hydroxylated α-cristobalite SiO₂(101) (single silanols, 4.9 OH/nm²), reaction O-BCl2* + H2O2 → O-BCl(OOH)* + HCl (co-reactant's ligand exchange; following O-H* + BCl3 → O-BCl2* + HCl; the grafted B is bonded to one O of the surface), computational cell spanning 1.63 nm^2
functional: HSE06-D3(BJ)//r2SCAN+rVV10 with a ωB97M-V cluster correction
remark: not checked against measurements
ΔE_ads of the pre-reaction complex (negative when bound): -0.77 eV
reaction energy from separated reactants to separated products: -0.40 eV
reaction energy ΔE_r before product desorption, referenced to the separated reactants: -0.85 eV
energy change on desorption of the product molecule (adsorbed → gas): 0.45 eV